DFT results

We ran RPBE ΔSCF on r²SCAN+rVV10 geometries on an N atom (bonded to 3 Si, and to Si of the surface) of intact adsorbed trisilylamine on bare NiSi(010), in the setting Pnma, whose b is the shortest axis (coverage 0.89 per nm²) (remark: its lab check passed, but had no case like this; the thin slab distorts; the surface is metastable, as it has a lower form; partly dissociated, with a bond stretched by over 18%; at best metastable, as a reacted form is lower) and found that its N 1s core-level binding energy relative to EF (calibrated against one experimental peak) is 398.57 eV.
We ran B2GP-PLYP-D3(BJ)//ωB97X-D3(BJ) on the gas-phase dissociative ionization e⁻ + HfCp(OMe)3 → Hf(OMe)3 + Cp⁺ + 2 e⁻ (remark: not checked against measurements) and found that its 0 K thermochemical threshold energy is 12.47 eV.
When the reaction O-H* + MoO2Br2 → O-MoO2Br* + HBr at a full inhibitor layer of bis(dimethylamino)dimethylsilane (bound by SiMe2(NMe2)2 + H* → SiC4H12N* + C2H7N; 1.8 per nm²), less one molecule per cell, on amorphous Al2O3 with 7.2 OH/nm² (in-plane cell area 1.11 nm²) is calculated with r²SCAN+rVV10 (remark: one patch of a glass that a learned potential made; the slab has a lower form), the transition-state H–Br distance (reacting atoms) is 1.74 Å, the transition-state Mo–O distance (reacting atoms) is 1.90 Å, the transition-state O–H distance (reacting atoms) is 1.15 Å and the transition-state Mo–Br distance (reacting atoms) is 3.30 Å.
When a free-standing 1.2 nm thick (111) film of cobalt metal (Fm-3m) (6 ML thick) is calculated with RPBE on rescaled PBEsol geometries (remark: this method missed its lab check on elements' work functions), the Φ is 4.80 eV.
We ran r²SCAN+rVV10 on MoO2Cl2 on substrate-free graphene (undissociated, 0.77 molecules/nm²) and found that its surface distortion energy is 0.00 eV, its adsorbate distortion energy is 0.00 eV, its adsorbate-surface interaction energy relative to the deformed fragments is -0.39 eV, its E_ads,nl (nonlocal dispersion part of the adsorption energy) is -0.26 eV, its change in zero-point vibrational energy on adsorption is 0.01 eV and its ω_max of the adsorbate (harmonic) is 1025 cm-1.
We ran ωB97M-V//PBE0-D3(BJ) on gaseous Fe(mmp)3 (mmp: 1-methoxy-2-methyl-2-propoxo) and found that its energy of the quartet relative to the sextet is 51.4 kJ/mol.
We ran scalar-relativistic LDA on an isolated pair of neutral Co and I atoms (lowest electronic state found, classical scattering by the repulsive part of the potential, by centre-of-mass energy) (remark: not checked against measurements) and found that its elastic momentum-transfer cross section Qm at 100 eV is 4.29 Å², its elastic momentum-transfer cross section Qm at 300 eV is 2.76 Å², its elastic momentum-transfer cross section Qm at 1000 eV is 1.51 Å² and its elastic momentum-transfer cross section Qm at 3000 eV is 0.802 Å².
We ran r²SCAN on Ga-vacancy-assisted migration of Ga-site Zn in gallium(III) nitride (path: the lowest for long-range travel within one plane, charge -4) (remark: the pair may not be bound; a rival form or path lies close; not checked against measurements) and found that its lowest eigenvalue of the saddle-point elastic dipole tensor relative to the orientation-averaged ground state (positive for lattice expansion) is -11.4 eV, its middle principal value of the elastic dipole difference between the transition state and the orientational average of the ground state, positive for expansion is -2.7 eV and its maximum eigenvalue of the elastic dipole difference P_saddle − ⟨Pgs⟩, with ⟨ ⟩ the average over orientations (positive = expansive) is 5.5 eV.
We ran HSE06 ΔSCF on r²SCAN geometries on an In atom (neighbours O at 2.05, 2.10 and 2.18 Å; H at 1.70 Å; nearest metal Zn at 2.99 Å; 1.7 Å from the defect) at an O vacancy holding two H (charge 0; as two H on metals; the missing O was bonded to 2 In and 1 Ga; nearest metals Ga at 1.9 Å, In at 2.3 Å, In at 2.3 Å, In at 3.5 Å and Zn at 4.0 Å) in low-density amorphous InGaZnO4 (4.75 g/cm³) (remark: not checked against measurements; a learned potential made the glass) and found that its In 3d core-level shift (CLS) from the mean In binding energy in the pristine film is -0.02 eV.
When ZrO2, tetragonal, S.G. P42/nmc, cation sites 6.25% Si and 6.25% Sn (fully relaxed Zr28Si2Sn2O64 supercell, one special quasi-random structure) is calculated with r²SCAN (remark: not checked against measurements; the tetragonal cell is distorted, and is tetragonal only on average; the cell is held, and may deform if free), the mean optical dielectric constant is 4.89.
When the reaction OMe* + H* → MeOH (ligand's removal by adsorbed hydrogen; following MeOH → OMe* + H*) on Mo(110) surface, no adsorbates or surface termination groups (in-plane supercell area 1.12 nm²) is calculated with rev-vdW-DF2//r²SCAN+rVV10 (remark: not checked against measurements), the net reaction energy to the desorbed, separated products is 2.42 eV, the reaction energy to the adsorbed products, before desorption is 1.60 eV and the energy of desorption of the gaseous product is 0.82 eV.
When Li on Si's site in beta-Si3N4 (P63/m) (with the pure elements as reservoirs) is calculated with r²SCAN with HSE06 band edges (remark: an unsure finite-size correction; not checked against measurements), the ΔHf (EF = E_VBM + Eg/2) is 3.88 eV and the most stable charge state with the Fermi level at midgap is -3 e.
We ran ωB97M-V//r²SCAN+rVV10 on the reaction BuSH → SBu* + H* (by S-H scission, opening one of the surface's Si-Si bonds; BuSH = butanethiol) on H-terminated Si(110) (one H per top-layer Si atom) (in-plane cell area 1.25 nm²) (remark: not checked against measurements) and found that its ΔE, separated reactants → adsorbed products is -0.36 eV.
We ran LAK on r²SCAN geometries on an O atom (bonded to 2 Ga and 1 Zn; 2.41 Å from the defect) at an O vacancy holding two H (charge +2; as one H on metal and a hydroxyl; the missing O was bonded to 1 In, 2 Ga and 1 Zn; nearest metals Ga at 1.7 Å, Ga at 2.2 Å, In at 2.4 Å, Zn at 2.5 Å and Zn at 3.6 Å) in amorphous oxide with a metal composition of In:Ga:Zn = 1:2:1 (remark: such values missed their lab check; a learned potential made the glass) and found that its nuclear quadrupole coupling constant C_Q of ¹⁷O is 5.45 MHz.
When Nb (Im-3m) is calculated with RPBE (remark: not checked against measurements), the ballistic-limit conductance per cross-sectional area, current crossing the (001) plane is 1.90 ×10¹⁵ S/m², the ballistic-limit conductance per cross-sectional area, current crossing the (110) plane is 1.85 ×10¹⁵ S/m², the ballistic-limit conductance per cross-sectional area, current crossing the (111) plane is 1.85 ×10¹⁵ S/m² and the orientation-averaged ballistic conductance per unit area is 1.87 ×10¹⁵ S/m².
We ran binary-encounter-Bethe (BEB) theory on Hartree-Fock orbitals with an ωB97M-V threshold on gaseous SnCl2(OMe) (name: dichloro(methoxo)tin) (remark: not checked against measurements) and found that its total electron-impact ionization cross section Q_ion(10 eV) is 0.0690 Å², its total electron-impact ionization cross section Q_ion(12 eV) is 0.263 Å², its total electron-impact ionization cross section Q_ion(15 eV) is 1.58 Å², its total electron-impact ionization cross section Q_ion(20 eV) is 4.69 Å², its total electron-impact ionization cross section Q_ion(30 eV) is 9.11 Å² and its total electron-impact ionization cross section Q_ion(50 eV) is 12.8 Å².